Calculated properties

VPd6Au2 [#12] by HSE12s → DOS near EF (about ±0.2 eV) 0.360 states/eV per atom, spin polarization ratio near the Fermi energy -36.22 %, highest spin moment of any atom 2.504 μB
PtSbSe [#198] by HSE06 (remark: doubtful: it includes the strain energy of another functional's geometry) → E_form -0.52 eV per atom
Au5Zn4Pb [#123] by PBEsol → volume per atom 16.9 A^3/atom
yttrium orthoaluminate (YAlO3) [#62], -0.5% (001) biaxial strain by PBEsol → hole effective mass (harmonic mean over directions) 0.995 m_e, E(ε) − E(0) 0.665 meV per atom, mean biaxial stress (tension positive) -1.836 GPa
Cu3AuIn5Sn3 [#8] by BEEF-vdW → DOS near EF (about ±0.4 eV) 0.346 states/eV per atom
Sc2NiAg [#123] by PBEsol → volume per atom 17.3 A^3/atom
YRu2NiGa4 [#166], same cell size and shape as YCo2NiGa4 by LDA → DOS near EF (about ±0.2 eV) 0.478 states/eV per atom
Hf3Pt [#223] by optB88-vdW (remark: doubtful: it includes the strain energy of another functional's geometry) → E_form -0.56 eV per atom